First-principles data

With r²SCAN, we obtain for Na2Pt [P6/mmm] a ΔHf of -0.18 eV per atom.